- LaTiOSe₂ (space group C2/m): r²SCAN G 48.1 GPa, Young's modulus 123 GPa, Poisson ratio (ν) 0.28, ρ_calc 6.04 g/cc, incompressibility K 92.8 GPa, universal anisotropy index A^U 0.26
- CoPt₂O₆ (space group P3̄1m): r2SCAN+U average Bader charge of Co 1.56 e, average Bader charge of Pt 1.77 e, average Bader charge of O -0.85 e
- Nb₃Mn₈Ru (space group P3m1): r²SCAN minimum Mn–Mn interatomic distance 2.41 Å, dNN(Nb–Ru) 2.83 Å, dNN(Nb–Mn) 2.84 Å
- CsPOS2 (space group Immm): r2SCAN+rVV10 average Bader charge of Cs 0.85 e, average Bader charge of P 2.79 e, average Bader charge of O -1.55 e, average Bader charge of S -1.05 e
- Tl₂HfSb₂O₆ (space group C2/m): r2SCAN+rVV10 m*e (∥ layers) 0.30 m_e, DOS effective mass md* of the conduction band 0.49 m_e, Nc at 300 K 8.6e+18 per cm³, ΔE to next CB 1.47 eV, valence-band hole effective mass 0.58 m_e, in-plane hole mass 0.66 m_e
- V₂O₅ (divanadium pentoxide) (space group Fdd2): r²SCAN (remark: elastically unstable) ρ_calc 2.16 g/cc [expt.: V2O5 (Pmmn): density 3.4 g/cm³ (given as relative density)]
- Sr₃Sn₅ (space group Cmcm): r²SCAN average Bader charge of Sr 1.35 e, average Bader charge of Sn -0.81 e
- Rb5GdCr4O16 (space group P2/m): r²SCAN convex hull distance ΔE_hull 0.0 meV/atom, E_coh per atom 4.84 eV atom⁻¹, ρ_calc 4.05 g/cc
- Ca₈Rh (space group Fm3̄m): r²SCAN ρ_calc 2.00 g/cc
- FeTa₄S₈ (space group P6₃/mmc): r²SCAN mean atomic volume 18.2 Å3/atom
- Na₂Ca₃Br₆Cl₂ (space group R3̄m): r2SCAN+SOC hole-band spin splitting 0.00 meV, spin-splitting parameter α of the valence band 0.00 eV Å, spin splitting of the conduction band 0.00 meV, spin-splitting parameter α of the conduction band 0.00 eV Å
- Ca₃Tl₂Pb (space group Cmmm): r²SCAN spectral reflectance R(λ) at 450 nm 44 %, spectral reflectance R(λ) at 550 nm 65 %, spectral reflectance R(λ) at 633 nm 77 %, spectral reflectance R(λ) at 650 nm 78 %
- Ta₃GaC (space group Cmcm): r²SCAN average Bader charge of Ta 1.07 e, average Bader charge of Ga -1.16 e, average Bader charge of C -2.05 e
- Ta5Ga3 (space group I4/mcm): r²SCAN G 110 GPa, Young's modulus 278 GPa, Poisson ratio (ν) 0.27, ρ_calc 13.9 g/cc, incompressibility K 198 GPa, universal anisotropy index A^U 0.09
- ordered Ge₀.₇₅Si₀.₂₅ (space group P4̄m2): r²SCAN C11 165 GPa, C12 20.7 GPa, C13 48.1 GPa, C33 137 GPa, C44 72.0 GPa, C66 44.9 GPa
- Sr₃CuMnO₆ (space group C2/c): r2SCAN+U max. atomic-sphere spin moment ms 2.62 μ_B, avg. spin splitting (VBM − 1 eV to VBM) 0.021 eV, average spin splitting in the lowest 1 eV of unoccupied states 0.027 eV, energy of the lowest competing magnetic order relative to the lowest altermagnetic order 0.2 meV per magnetic atom
- Ag2InGa (space group R3m): r²SCAN number of electrons in occupied 4s states per Ga atom 1.4, Ga 4s-band center vs. EF (occupied states) -5.94 eV, number of electrons in occupied 4p states per Ga atom 2.2, Ga 4p-band center vs. EF (occupied states) -3.59 eV
- ZrSe (space group P6₃/mmc): r²SCAN resistivity–mean free path product along the worst axis 25.1 ×10⁻¹⁶ Ω m²
- NaAc₄Co₃O₁₂ (space group Im3̄): r2SCAN+U EFG asymmetry parameter η at the Ac site 0.00
- FeAsO4 (space group P-1): r2SCAN+U average Bader charge of Fe 1.98 e, average Bader charge of As 2.88 e, average Bader charge of O -1.21 e
- Li₂CuPa₂S₆ (space group C2/m): r²SCAN DOS effective mass md* of the conduction band 9.0 m_e, Nc at 300 K 6.8e+20 per cm³, spacing of the two lowest conduction bands in the spin channel of the CBM 0.00 eV, hole density-of-states effective mass 19 m_e, effective density of states in the valence band at 300 K 2.2e+21 per cm³, splitting between the top valence band and the next same-spin band 0.74 eV
- TiNi₃Al₂ (space group P3̄m1): r²SCAN CIELAB lightness 73, colour parameter a* 0.00, CIE b* -4, colour coordinate C* (CIELAB) 4
- YbF₂ (ytterbium difluoride) (space group P4₂/mnm): r²SCAN E_f -3.92 eV atom⁻¹ [expt.: YbF2 (Fm-3m): formation enthalpy -1184 kJ/mol (298 K)]
- Cr₂MnC₂ (space group Cmcm): r²SCAN 3d-projected local density of states at the Fermi level per eV per chromium atom 0.81, 3d-projected local density of states at the Fermi level per eV per manganese atom 0.89, 2p-projected local density of states at the Fermi level per eV per carbon atom 0.087